Crystal; Space group; System; Functional; Length of the defect's F-Si bond [Å]; Total spin moment m_spin [μB]
α-quartz SiO2; P3_221, no. 154; nearest-neighbor F_O–Sn_Si pair, charge 0, C1 symmetry; DFT-r2SCAN; 1.578; 1